We ran r2SCAN on La2Cu2In3 (C2/m) and found that its DOS(EF) is 0.52 per eV per atom. We ran r²SCAN shifted to the HSE06 gap on Cu2FeInSe4 (No. 121) and found that its computed onset–gap separation (E_onset − E_gap) is 0.07 eV, its lowest photon energy with direct absorption coefficient α_dir ≥ 10 μm⁻¹ is 1.55 eV, its direct absorption coefficient at 589 nm is 57 per μm and its maximum theoretical PV efficiency for a 0.5-micrometer-thick absorber (direct absorption only) is 30.6 %. We ran r²SCAN+U+rVV10 on Cl5LiTl2V (No. 36) and found that its V magnetic moment is 2.50 μ_B. We ran r2SCAN on TaNb2Ru (P4/mmm) and found that its absorption cross section per unit volume of a small sphere in water from 400 to 700 nm is 11 μm²/μm³ and its absorption cross section per unit volume of a small sphere in water from 700 to 1350 nm is 3.5 μm²/μm³. When C16H12CuN8 (No. 15) is calculated with r²SCAN+rVV10, the formation energy per atom is 0.1 eV per atom. When GeRh4Sb3Sr2 (No. 115) is calculated with r2SCAN, the nearest-neighbour bond length d(Rh–Ge) is 2.57 Å, the nearest-neighbour bond length d(Rh–Sb) is 2.57 Å and the nearest-neighbour bond length d(Sr–Ge) is 3.42 Å. We ran r2SCAN on AuC2Y4 (No. 63) and found that its magnetic moment per atom is 0.0 μB/atom. When Fe5O24P6Sn (No. 146) is calculated with HSE06, the largest unsigned sphere-projected magnetic moment among iron sites is 4.17 μ_B. We ran r2SCAN on AlInNi6 (No. 123) (remark: metallic, and in good metals electrons carry most of the heat) and found that its K/G is 2.23, its longitudinal sound velocity is 5.86 km/s, its transverse sound velocity is 3.10 km/s, its average sound velocity is 3.47 km/s, its θ_Debye is 453 K and its minimum lattice thermal conductivity is 1.3 W/mK. We ran r2SCAN on In3Ir2NiY3 (No. 189) and found that its cell volume per atom is 21 Å3/atom. When AlCoY4 (No. 15) is calculated with r2SCAN, the Bader volume averaged over Y sites is 21.9 Å3, the Bader volume averaged over Co sites is 28.4 Å3 and the Bader volume averaged over Al sites is 42.7 Å3. We ran r²SCAN+SOC on Cl5MnPbTl (No. 15) and found that its magnetic anisotropy energy density is 0.044 MJ/m³ and its E_MAE is 0.068 meV per magnetic atom. We ran r²SCAN+rVV10 on AgBr8Na2Pa (No. 10) and found that its energy above the ground-state hull is 56 meV per atom, its cohesive energy per atom is 3.42 eV per atom, its density is 4.45 g/cc and its DFT+SOC formation energy is -1.416 eV per atom. We ran r²SCAN+U+rVV10 on Cl3FeTl (No. 12) and found that its me* along b is 20 m₀, its electron m* at 19° relative to the a axis is 22 m₀ and its conduction-band effective mass at 19° from the normal to the (001) plane is 45 m₀. When CrMnO6Sc2 (No. 14) is calculated with r²SCAN+U, the energy above the ground-state hull is 39 meV per atom and the density is 4.72 g/cc. We ran r²SCAN+rVV10 on Br5KZn2 (No. 11) and found that its n-type DOS effective mass is 0.33 m₀, its NC (300 K) is 4.8e+18 per cm³, its ΔE to next CB is 0.84 eV, its effective mass of holes is 3.3 m₀, its valence-band density-of-states effective mass is 4.8 m₀ and its VB effective density of states at room temperature is 2.7e+20 per cm³. When Sn-119 Moessbauer spectrometry of CaF6Sn2 (No. 2) is calculated with r²SCAN+rVV10, the mean isomer shift δ with respect to CaSnO3 or SnO2 is 3.22 mm/s. We ran r²SCAN+rVV10 shifted to the HSE06 gap on C18H22Cl4N10O3Re2 (C2/m) and found that its static refractive index n(0) is 1.78, its high-frequency dielectric constant ε∞ is 3.17, its 589 nm refractive index is 1.82, its long-wavelength birefringence is 0.103, its Δn at 589 nm is 0.109 and its lowest photon energy with direct absorption coefficient α_dir ≥ 1 μm⁻¹ is 2.67 eV. We ran r²SCAN+U on FeAsO4 (P-1) and found that its conduction-band effective mass 15° off the ac-plane normal is 14 m₀ and its conduction-band effective mass at 5° from the normal to the (001) plane is 32 m₀. We ran r2SCAN on Cu2La2Ni15 (No. 166) and found that its magnetisation μ0M is 0.33 T and its P(EF) is -69 %. When C16H30N4O2S2 (No. 2) is calculated with r²SCAN+rVV10, the elastic tensor component C45 is 2.5 GPa, the elastic tensor component C46 is -0.6 GPa and the elastic tensor component C56 is -1.1 GPa. When Ba2La2NiW2O12 (R-3m) is calculated with r²SCAN+U, the in-plane (ab) hole effective mass is 1.4 m₀ and the mh* (∥ c) is 38 m₀. We ran r²SCAN+rVV10 on I6PaTl (No. 12) and found that its VB effective density of states at room temperature is 5.9e+19 per cm³ and its energy separation between the two highest valence bands is 0.03 eV. We ran HSE06 on AuLa3S7Sn (No. 173) and found that its computed Eg (direct) is 2.91 eV, its computed electronic band gap Eg with SOC included is 2.74 eV and its computed minimum vertical band gap in the presence of SOC is 2.85 eV. When Mn2TiGe (Fm-3m) is calculated with r2SCAN, the formation energy per atom is -0.3 eV per atom. When La8NP3Se4 (No. 166) is calculated with r²SCAN+rVV10, the N 2p orbital occupancy per atom is 4.0, the mean energy of the filled nitrogen 2p states measured from the Fermi level is -2.61 eV, the Se 4p orbital occupancy per atom is 4.5 and the mean energy of the filled selenium 4p states measured from the Fermi level is -3.96 eV. When Hf4AlGeC2 (P-6m2) is calculated with r2SCAN, the lightness in the CIE L*a*b* color space is 74, the a* coordinate in CIELAB color space is 4, the color parameter b* is 4 and the C*ab is 6. When Sr2Fe2O5 (Pbcm) is calculated with r²SCAN+U, the elastic tensor component C11 is 212 GPa, the elastic tensor component C12 is 68.7 GPa, the elastic tensor component C13 is 93.4 GPa, the elastic tensor component C22 is 203 GPa, the elastic tensor component C23 is 112 GPa and the elastic tensor component C33 is 189 GPa. When Ba4S3Te (No. 65) is calculated with r²SCAN+rVV10, the n-type DOS effective mass is 0.88 m₀, the NC (300 K) is 2.1e+19 per cm³, the ΔE to next CB is 0.01 eV, the effective mass of holes is 0.74 m₀, the valence-band density-of-states effective mass is 0.97 m₀ and the VB effective density of states at room temperature is 2.4e+19 per cm³. When As3Ca2Rh4Sb (No. 115) is calculated with r2SCAN, the Ca 3d projected DOS at the Fermi level (states/eV per Ca atom) is 0.29, the Rh 4d projected DOS at the Fermi level (states/eV per Rh atom) is 0.62, the Sb 5s projected DOS at the Fermi level (states/eV per Sb atom) is 0.068, the Sb 5p projected DOS at the Fermi level (states/eV per Sb atom) is 0.35, the As 4s projected DOS at the Fermi level (states/eV per As atom) is 0.038 and the As 4p projected DOS at the Fermi level (states/eV per As atom) is 0.36. When Pd3Pt3Zr2 (No. 47) is calculated with r2SCAN, the R(450 nm) is 65 %, the R(550 nm) is 63 %, the R(633 nm) is 62 % and the R(650 nm) is 61 %. When FeTa3W2 (No. 123) is calculated with r2SCAN, the Drude plasma frequency is 4.93 eV, the Fermi velocity vF (rms) is 5.59 ×10⁵ m/s, the ρ0λ product is 12.3 ×10⁻¹⁶ Ω m², the min. plasma freq. is 3.95 eV, the ωp,max is 5.35 eV and the resistivity–mean free path product along the best axis is 10.4 ×10⁻¹⁶ Ω m².